Computed values

Si(100) slab with HBr uptake of 6.8 molecules per square nanometre, built from the bare p(2×2) surface with buckled dimers, 1.18 nm² cell by r²SCAN+rVV10 (remark: a rebuilt layer, which a real surface needn't reach) -> Q_Bader (mean, after modification) of surface Si bonded to 1 added H 0.74 e, ⟨d(Si–Si)⟩ of the intact back bonds after modification for surface Si bonded to 1 of the added H atoms 2.357 angstrom
4H-SiC, F_C-Ge_Si pair, 4H polytype, charge 0, spin 1/2, on the hexagonal site of Si and the quasi-cubic site of C, about C1 symmetry, nucleus: C with 4 Si at 1.83 to 1.89 Å, 1.83 Å from the atom with the most spin by PBEsol on HSE06 geometries -> isotropic HFCC for ¹³C 24.7 MHz, dipolar part of the ¹³C hyperfine interaction, (A∥ − A_iso)/2 2.01 MHz, spin density integrated over the atom's Voronoi cell 0.032 electrons
C solute at the Σ19(331)[11̄0] STGB in fcc Cu, interstitial, 3.59 solute atoms per nm² by PBEsol + Landauer transport (remark: the same calculation in r2SCAN missed its lab check on pure metals' clean boundaries; may not be converged) -> increase in resistance-area product over the clean boundary 0.135 fΩ m², areal resistance 0.387 fΩ m², ⟨R⟩, average electron reflection probability 30.9 %, Landauer conductance divided by cross-sectional area 0.7992 ×10¹⁵ S/m²
MgAl₂O₄ spinel, point defect Feᵢ by hybrid DFT (HSE06) (remark: a lower state may be missing; this method missed its lab check on levels) -> ZPL energy for hole capture by the +1 charge state 4.82 eV, structural relaxation energy after a defect of charge +1 captures a hole 1.21 eV, avg. phonon energy (h⁺ capture at q = +1) 87 meV, Huang–Rhys factor S (lower bound, hole capture, q = +1) 13.9, classical nonradiative hole-trapping barrier (defect charge +1 before capture) 2.69 eV, Eem (radiative h⁺ capture, initial charge +1) 3.61 eV
SiHCl₃* → SiCl₃* + H* on I-precovered, Si-terminated tetragonal MoSi₂(112) (5.6 I/nm²), 1.24 nm² cell by optB88-vdW//rev-vdW-DF2 (remark: the same calculation in rev-vdW-DF2 missed its lab check on clean surfaces' barriers; the barrier may be too high, as the path starts above the reactants' lowest state; the surface itself rearranges; the layer rearranges into a higher form than its reference, and a lower one may exist; the search may have missed a lower arrangement of the layer) -> transition-state energy relative to the gas-phase reactant 1.80 eV, transition-state destabilisation relative to the clean surface, both energies referenced to the gas (positive = less stable) 1.75 eV
(0001) surface of β-Si₃N₄ terminated by OH (6.0 nm⁻²) and NH (6.0 nm⁻²), etch step (*N)2(*NH)Si(OH) + H2O(g) + H2O(g) → (*N)2Si(OH)2···*NH2 + H2O(g) (H2O adding across the Si-N back bond (to *NH), with a second H2O as the proton's relay), 1.50 nm² cell by rev-vdW-DF2//r²SCAN+rVV10 (remark: not checked against measurements; the surface is metastable, as it has a lower form) -> co-adsorption energy of the two reactant molecules (negative if bound) -1.20 eV, overall reaction energy (isolated reactants to isolated products) 1.02 eV, reaction energy from separated reactants to separated products at the most favorable site found 0.91 eV, ΔE_rxn from isolated reactants to adsorbed products (before desorption) 0.45 eV, desorption energy E_des of the volatile product 0.57 eV
wurtzite ZnO with scandium substituted on 12.5% of cation sites and a compensating cation-vacancy concentration of 6.25% of cation sites, stress-free, one quasi-random Zn39Sc6O48 cell, single domain by DFT (PBEsol) (remark: the same calculation in r2SCAN+rVV10 missed its lab check) -> piezoelectric coefficient d33 19.9 pm/V, piezoelectric coefficient d31 -7.9 pm/V, piezoelectric coefficient d15 -10.3 pm/V, d33,f of a substrate-clamped film along the c axis 10.39 pm/V
vacuum-separated Hf₀.₅Zr₀.₅O₂ (110) slab containing 6 cation planes and constructed from the tetragonal structure (space group P42/nmc), indexed on a 3.6 × 3.6 × 5.2 Å cell, Hf and Zr in alternate planes, with 1 × (O replaced by 2 Cl) on each face per 26 Å² cell by HSE06 on r²SCAN+rVV10 geometries (remark: not checked against measurements; the film left that phase as it relaxed, and what it became depends on the search; the k-mesh can miss a band edge) -> IE (higher-E_vac face) 8.96 eV, E_vac − E_VBM at the surface with the lower E_vac 8.85 eV, EA (higher-vacuum-level surface) 4.71 eV, electron affinity of the surface with the lower vacuum level 4.60 eV